formula & space group & case & functional & remark & result \\
\hline
alpha-quartz SiO$_{2}$ & P3$_{2}$21 & $\mathrm{C_{O}}$–$\mathrm{Li_{i}}$ center, charge -1, C1 symmetry, local vibrational mode: the only one, in a phonon gap & PBEsol at r2SCAN's lattice & its lab check passed, but had no case like this & harmonic vibrational frequency 1010 cm⁻¹ \\
Si(100)-(2×1), with one H on each dimer atom & - & band of the C-C stretch of CH3 bonded to C (mixed with the wag of CH2 bonded to C and Si; one mode per cell) at the reacting site after the step Si-H* + Si(nPr)Cl3 → Si-Si(nPr)Cl2* + HCl, 1.2 nm² cell & DFT-PBEsol & the product may have lower forms & harmonic frequency 1029 cm⁻¹ \\